## GeP [R-3m]
LDA (VWN) results
remark: doubtful: it includes the strain energy of another functional's geometry
energy relative to the P-3m1 structure: 19.25 meV/atom

## Sc<sub>3</sub>C<sub>2</sub> [R-3m]
HISS results
remark: doubtful: it includes the strain energy of another functional's geometry
energy relative to the P-3m1 structure: 7.19 meV/atom

## Hf<sub>2</sub>N [I4<sub>1</sub>/amd]
DFT-HSE06 results
remark: doubtful: it includes the strain energy of another functional's geometry
energy relative to the P-3m1 structure: 40.67 meV/atom